compound	system	method	remark	result
HfO2 with the monoclinic P21/c crystal structure	polar-phase (001) in-plane lattice, ε∥ = +3%, this phase in its lowest-energy epitaxial orientation	r2SCAN+rVV10	-	average QTAIM atomic charge of Hf 2.73 e; average QTAIM atomic charge of O -1.36 e
Hf0.5Zr0.5O2 (Pbcn, SG 60)	Hf16Zr16O64 SQS supercell, one configuration, matched to the polar phase's (001) plane at -2% biaxial strain, own lowest-energy orientation	r2SCAN+rVV10	-	average QTAIM atomic charge of Hf 2.73 e; average QTAIM atomic charge of Zr 2.70 e; average QTAIM atomic charge of O -1.36 e
tetragonal (P42/nmc) HfO2 with uncompensated vacancies on 1.56% of the O sites	clamped to the polar phase's (001) plane at 0% biaxial strain, in its own lowest orientation, Hf32O63 cell	r2SCAN+rVV10	-	average QTAIM atomic charge of Hf 2.70 e; average QTAIM atomic charge of O -1.37 e
tetragonal (P42/nmc) Hf0.5Zr0.5O2 with uncompensated vacancies on 1.56% of the O sites	clamped to the polar phase's (111) plane at +2% biaxial strain, in its own lowest orientation, one quasi-random Hf16Zr16O63 cell	r2SCAN+rVV10	the tetragonal cell is distorted, and is tetragonal only on average	average QTAIM atomic charge of Hf 2.73 e; average QTAIM atomic charge of Zr 2.62 e; average QTAIM atomic charge of O -1.36 e